Within r2SCAN+rVV10, Ba₂PaPbS₆ [P2₁/c] is found to have a barium electric field gradient (V_zz) of -4.70 ×10²¹ V/m², an asymmetry parameter η of the Ba EFG tensor of 0.14, a Ba quadrupolar coupling magnitude of 26.8 MHz, a highest NQR transition frequency for Ba of 13.5 MHz, a lead electric field gradient (V_zz) of 3.60 ×10²¹ V/m² and an asymmetry parameter η of the Pb EFG tensor of 0.68.